First-principles data

the aqueous conversion of [Pb(H2O)6]²⁺ (distorted pentagonal pyramidal, singlet) to [Pb(H2O)4]²⁺ (seesaw, singlet) (any H2O consumed or released counted as liquid water) was studied in LC-ωPBE-D3(BJ)/SMD//B3LYP-D4 with no outer waters (remark: not checked against measurements), where its standard free energy change ΔG° at 25 °C equals -10.1 kJ mol⁻¹.
Within r2SCAN-D4/SMD//B3LYP-D4 with no outer waters, the aqueous conversion of [Cu(C2H8N2)2(H2O)2]²⁺ (octahedral, doublet, ligand bound by 4 amine N) to [Cu(C2H8N2)2]²⁺ (square planar, doublet, ligand bound by 4 amine N) (balanced by liquid water; ligand, in any protonation state: ethylenediamine) (remark: not checked against measurements) is found to have a standard free energy change ΔG° at 25 °C of 3.3 kJ mol⁻¹.
the aqueous conversion of [Cu(HS)(H2O)4]⁺ (square pyramidal, doublet) to [Cu(HS)(H2O)5]⁺ (octahedral, doublet) (balanced by liquid water; ligand, in any protonation state: sulfide) was studied in ωB97M-V/SMD//B3LYP-D4 with no outer waters (remark: not checked against measurements), where its standard free energy change ΔG° at 25 °C equals 1.9 kJ mol⁻¹.
Within r2SCAN-D4/SMD//B3LYP-D4 with no outer waters, the aqueous conversion of [PbCl2(H2O)] (trigonal pyramidal, singlet) to [PbCl2(H2O)2] (seesaw, singlet) (any H2O consumed or released counted as liquid water) (remark: not checked against measurements) is found to have a standard free energy change ΔG° at 25 °C of 0.2 kJ mol⁻¹.
the aqueous conversion of [Co(C6H4O2)2]²⁻ (distorted tetrahedral, quartet, ligand bound by 4 phenolic O) to [Co(C6H4O2)2(H2O)]²⁻ (trigonal bipyramidal, quartet, ligand bound by 4 phenolic O) (balanced by liquid water; ligand, in any protonation state: catecholate) was studied in ωB97M-V/SMD//B3LYP-D4 with no outer waters (remark: not checked against measurements), where its standard free energy change ΔG° at 25 °C equals 19.2 kJ mol⁻¹.
the aqueous conversion of [Zn(C2H3N4)(H2O)5]⁺ (octahedral, singlet, ligand bound by 1 ring N) to [Zn(C2H4N4)(OH)(H2O)3]⁺ (trigonal bipyramidal, singlet, ligand bound by 1 ring N, protonated at ring N) (balanced by liquid water; ligand, in any protonation state: 3-amino-1,2,4-triazole) was studied in ωB97M-V/SMD//B3LYP-D4 with 12 explicit outer waters and a learned potential's vibrations (remark: not checked against measurements; unsure by about 10 kJ/mol), where its standard free energy change ΔG° at 25 °C equals 5.0 kJ mol⁻¹.
Within r2SCAN-D4/SMD//B3LYP-D4 with no outer waters, the aqueous conversion of [Al(C4H5O6)(H2O)4]²⁺ (octahedral, singlet, ligand bound by 1 alcohol OH and 1 carboxyl O, protonated at alcohol O, carboxyl O and coordinated alcohol O) to [Al(C4H5O6)(H2O)5]²⁺ (octahedral, singlet, ligand bound by 1 carboxyl O, protonated at alcohol O ×2 and carboxyl O) (balanced by liquid water; ligand, in any protonation state: L-tartrate) (remark: not checked against measurements) is found to have a standard free energy change ΔG° at 25 °C of -6.1 kJ mol⁻¹.
the aqueous conversion of [Ta(C3H2O4)(C3H3O4)(OH)2(H2O)] (distorted octahedral, singlet, ligand bound by 3 carboxyl O, protonated at carboxyl O) to [Ta(C3H2O4)(C3H3O4)(OH)2] (octahedral, singlet, ligand bound by 4 carboxyl O, protonated at carboxyl O) (balanced by liquid water; ligand, in any protonation state: malonate) was studied in PBE0-D3(BJ)/SMD//B3LYP-D4 with no outer waters (remark: not checked against measurements), where its standard free energy change ΔG° at 25 °C equals -17.1 kJ mol⁻¹.
the aqueous conversion of [Ge(H2SiO4)(OH)4]²⁻ (trigonal bipyramidal, singlet, ligand bound by 1 O, protonated at O ×2) to [GeO(H2SiO4)(OH)2]²⁻ (tetrahedral, singlet, ligand bound by 1 O, protonated at O ×2) (balanced by liquid water; ligand, in any protonation state: silicate) was studied in PBE0-D3(BJ)/SMD//B3LYP-D4 with no outer waters (remark: not checked against measurements), where its standard free energy change ΔG° at 25 °C equals 5.0 kJ mol⁻¹.
Within PBE0-D3(BJ)/SMD//B3LYP-D4 with no outer waters, the formation of trigonal-bipyramidal [Mg(OH)(H2O)4]⁺(aq) from octahedral [Mg(OH)(H2O)5]⁺(aq) (both singlets) (any H2O consumed or released counted as liquid water) (remark: not checked against measurements) is found to have a standard free energy change ΔG° at 25 °C of 7.1 kJ mol⁻¹.
Within ωB97M-V/SMD//B3LYP-D4 with no outer waters, the aqueous conversion of [Ti(H2O)6]³⁺ (octahedral, doublet) to [Ti(H2O)7]³⁺ (capped trigonal prismatic, doublet) (any H2O consumed or released counted as liquid water) (remark: not checked against measurements) is found to have a standard free energy change ΔG° at 25 °C of 19.2 kJ mol⁻¹.
Within ωB97M-V/SMD//B3LYP-D4 with no outer waters, the aqueous conversion of [Ge(OH)3(H2O)2]⁺ (trigonal bipyramidal, singlet) to [Ge(OH)3(H2O)3]⁺ (octahedral, singlet) (any H2O consumed or released counted as liquid water) (remark: not checked against measurements) is found to have a standard free energy change ΔG° at 25 °C of 19.2 kJ mol⁻¹.
Within PBE0-D3(BJ)/SMD//B3LYP-D4 with no outer waters, the aqueous conversion of [Cu(NH2OH)2(H2O)]⁺ (T-shaped, singlet, ligand bound by 2 amine N, protonated at O on N ×2) to [Cu(NH2OH)2(H2O)2]⁺ (seesaw, singlet, ligand bound by 2 amine N, protonated at O on N ×2) (balanced by liquid water; ligand, in any protonation state: hydroxylamine) (remark: not checked against measurements) is found to have a standard free energy change ΔG° at 25 °C of 21.1 kJ mol⁻¹.
Within ωB97M-V/SMD//B3LYP-D4 with 12 explicit outer waters and a learned potential's vibrations, the aqueous conversion of [Fe(C10H12N2O8)(H2O)]⁻ (pentagonal bipyramidal, sextet, ligand bound by 2 amine N and 4 carboxyl O) to [Fe(C10H12N2O8)]⁻ (octahedral, sextet, ligand bound by 2 amine N and 4 carboxyl O) (balanced by liquid water; ligand, in any protonation state: ethylenediaminetetraacetate) (remark: not checked against measurements; unsure by about 10 kJ/mol; a ligand is largely a radical, so the oxidation state is only formal) is found to have a standard free energy change ΔG° at 25 °C of 47.0 kJ mol⁻¹.
Within PBE0-D3(BJ)/SMD//B3LYP-D4 with no outer waters, the aqueous conversion of [Sn(OH)2(H2O)] (distorted trigonal pyramidal, singlet) to [Sn(OH)2] (bent, singlet) (any H2O consumed or released counted as liquid water) (remark: not checked against measurements) is found to have a standard free energy change ΔG° at 25 °C of 10.9 kJ mol⁻¹.
Within LC-ωPBE-D3(BJ)/SMD//B3LYP-D4 with no outer waters, the aqueous conversion of [ZnCl3(H2O)]⁻ (tetrahedral, singlet) to [ZnCl3]⁻ (trigonal planar, singlet) (any H2O consumed or released counted as liquid water) (remark: not checked against measurements) is found to have a standard free energy change ΔG° at 25 °C of 15.3 kJ mol⁻¹.